We ran PBEsol on the (10-10) surface of Zr3PtCu2Al3 in P-62m (11.4 Å film) and found that its surface formation energy is 2.3 J/m².